Sc4N2S3 in C2/c, no. 15 | DD-r²SCANH | bandgap difference (lowest direct − fundamental, DD-r2SCANH): 0.11 eV
KLaTi2O6 in I-42m | DD-r²SCANH with spin-orbit coupling | bandgap difference (lowest direct − fundamental, DD-r2SCANH): 0.00 eV
Bi2Sr2O5 in Pnma, no. 62 | DD-r²SCANH with spin-orbit coupling | bandgap difference (lowest direct − fundamental, DD-r2SCANH): 0.07 eV
ScKSe2 in R-3m, no. 166 | DD-r²SCANH with spin-orbit coupling | bandgap difference (lowest direct − fundamental, DD-r2SCANH): 0.76 eV
ScTl2NaF6 in Fm-3m, no. 225 | DD-r²SCANH with spin-orbit coupling | bandgap difference (lowest direct − fundamental, DD-r2SCANH): 0.00 eV
Be4OI6 in R3, no. 146 | DD-r²SCANH with spin-orbit coupling | bandgap difference (lowest direct − fundamental, DD-r2SCANH): 0.00 eV
ZnSO4 in I-4, no. 82 | DD-r²SCANH with spin-orbit coupling | bandgap difference (lowest direct − fundamental, DD-r2SCANH): 0.53 eV
tetragonal YLiO2 | DD-r²SCANH with spin-orbit coupling | bandgap difference (lowest direct − fundamental, DD-r2SCANH): 0.01 eV
dolomite-type CaSnB2O6 | DD-r²SCANH with spin-orbit coupling | bandgap difference (lowest direct − fundamental, DD-r2SCANH): 0.37 eV
NaSCN in Pnma, no. 62 | DD-r²SCANH | bandgap difference (lowest direct − fundamental, DD-r2SCANH): 0.00 eV
chalcopyrite AlCuSe2 | DD-r²SCANH with spin-orbit coupling | bandgap difference (lowest direct − fundamental, DD-r2SCANH): 0.00 eV
melilite-type Be2LiNa2F7 | DD-r²SCANH | bandgap difference (lowest direct − fundamental, DD-r2SCANH): 0.29 eV
cotunnite-type CaCl2 | DD-r²SCANH | bandgap difference (lowest direct − fundamental, DD-r2SCANH): 0.03 eV
TaRhO4 in I4_1md, no. 109 | DD-r²SCANH with spin-orbit coupling | bandgap difference (lowest direct − fundamental, DD-r2SCANH): 0.03 eV
NaLi(HSO4)2 in P1 | DD-r²SCANH | bandgap difference (lowest direct − fundamental, DD-r2SCANH): 0.22 eV
CaSr2F6 in Immm, no. 71 | DD-r²SCANH with spin-orbit coupling | bandgap difference (lowest direct − fundamental, DD-r2SCANH): 0.09 eV
AlPO4 in P63 | DD-r²SCANH | bandgap difference (lowest direct − fundamental, DD-r2SCANH): 0.00 eV
Ag3KS2 in C2/m, no. 12 | DD-r²SCANH with spin-orbit coupling | bandgap difference (lowest direct − fundamental, DD-r2SCANH): 0.08 eV
LaP3O9 in C222_1, no. 20 | DD-r²SCANH with spin-orbit coupling | bandgap difference (lowest direct − fundamental, DD-r2SCANH): 0.00 eV
CsAsF6 in R-3m | DD-r²SCANH with spin-orbit coupling | bandgap difference (lowest direct − fundamental, DD-r2SCANH): 0.03 eV
GaNaCs2P2 in Ibam, no. 72 | DD-r²SCANH with spin-orbit coupling | bandgap difference (lowest direct − fundamental, DD-r2SCANH): 0.06 eV
Ba2SrCl6 in P-6 | DD-r²SCANH with spin-orbit coupling | bandgap difference (lowest direct − fundamental, DD-r2SCANH): 0.00 eV
CuAlS2 in P-4m2 | DD-r²SCANH with spin-orbit coupling | bandgap difference (lowest direct − fundamental, DD-r2SCANH): 0.00 eV
SrP2O6 in Cc, no. 9 | DD-r²SCANH with spin-orbit coupling | bandgap difference (lowest direct − fundamental, DD-r2SCANH): 0.06 eV